Simulation summary

[r²SCAN+rVV10] brucite MgO₂H₂: calculated least direct gap = 5.25 eV